Calculated properties

When Mg on Si's site next to interstitial H in α-quartz SiO2 (P3221) (charge -1, C1 symmetry, local vibrational mode: the 3rd highest of 3, mostly of atoms other than the defect's H, in a phonon gap) is calculated with r2SCAN meta-GGA, the mode kinetic energy fraction on O at 0.98 Å from the defect's H is 0.53 and the fraction of the mode's kinetic energy on a nearby Si atom is 0.38.
We ran optB88-vdW//rev-vdW-DF2 on Al(acac)(CH<sub>3</sub>)<sub>2</sub> adspecies on the (110) surface of Al/Rh-terminated RhAl (acac: acetylacetonate) (remark: the same calculation in rev-vdW-DF2 missed its lab check) and found that its adsorbate binding energy (negative = attractive) is -1.54 eV and its formation energy w.r.t. Al(s) + CH<sub>4</sub>(g) + H<sub>2</sub>O(g) + H<sub>2</sub>(g) is 2.77 eV.
We ran r²SCAN+rVV10 on GeH4 adsorbed on amorphous InGaZnO4 with 6.9 OH per nm² (coverage 0.86 per nm², intact) (remark: one small patch, and a learned potential made the glass; the surface is metastable, as it has a lower form) and found that its shortest non-bonded adsorbate H to surface Ga distance is 2.53 angstrom and its maximum change in Ge–H bond length upon adsorption is 0.010 angstrom.
When decomposition of adsorbed SiFCH<sub>3</sub> to adsorbed CH<sub>3</sub> and adsorbed SiF on the Mo(110) surface is calculated with harmonic transition-state theory on optB88-vdW//rev-vdW-DF2 (remark: the same calculation in rev-vdW-DF2 missed its lab check on barriers), the lg(k<sub>fwd</sub>/s⁻¹) at 200 °C is 9.6, the lg(k<sub>fwd</sub>/s⁻¹) at 300 °C is 10.2, the lg(k<sub>fwd</sub>/s⁻¹) at 400 °C is 10.6 and the log10(k<sub>rev</sub>/s⁻¹) at 300 °C, per site at unit coverages is 3.9.
We ran ωB97M-V//r²SCAN+rVV10 on C<sub>2</sub>H<sub>4</sub> adsorbed on amorphous Si<sub>3</sub>N<sub>4</sub> (NH<sub>2</sub>: 4.3 nm⁻², NH: 4.3 nm⁻²) (coverage 0.86 per nm², reacted: 1 of its C on 1 Si, 1 of its C on 1 N, inserted into a surface bond, and in the surface 1 Si-N bond opened) (remark: not checked against measurements; one small patch, and a learned potential made the glass; the surface is metastable, as it has a lower form; other products may be lower) and found that its ΔE<sub>ads</sub>, reactive, from the gas phase (exothermic < 0) is -0.55 eV.
When interstitial Mn in diamond cubic Si (Fd-3m) (charge +2, spin 5/2, about Td symmetry, nucleus: Si with 4 Si at 2.35 to 2.36 Å, 5.96 Å from the atom with the most spin, mean of 12 alike) is calculated with PBEsol on HSE06 geometries, the Voronoi spin population of the atom is 0.012 electrons.
We ran r²SCAN+rVV10//rev-vdW-DF2 on the elementary step HCOOH* → CHOH* + O* on EtCp-covered Ru(0001) (1.3 EtCp nm⁻²) (surface cell area 1.59 nm²) (remark: the same calculation in rev-vdW-DF2 missed its lab check on clean surfaces' barriers; any barrier to entering the layer is left out) and found that its apparent activation barrier, referenced to the gas-phase reactant is -0.37 eV.
We ran one-shot HSE06 on r²SCAN+rVV10 orbitals and geometries on a free-standing (011) slab of monoclinic (P21/c) HfO<sub>2</sub> with 8 cation layers (1 NH<sub>3</sub> adsorbed on each surface per 37 Å² cell) (remark: not checked against measurements; sensitive to the arrangement of H) and found that its ionisation energy change ΔIE from the bare film (bulk band-edge reference, two-face average) is -0.20 eV.
When the reaction H* + H* → H2(g) (recombinative desorption) at neighbouring atoms of two dimers in one row (Si-H and Si-H) on H-covered Si<sub>0.5</sub>Ge<sub>0.5</sub>(001)-2×1 (2.46 nm² surface cell) is calculated with RPBE//r²SCAN+rVV10 (remark: not checked against measurements; one random arrangement of the alloy), the reaction energy with products at infinite separation is 2.11 eV, the reaction energy with products still adsorbed is 2.14 eV and the desorption energy E<sub>des</sub> (gaseous product) is -0.03 eV.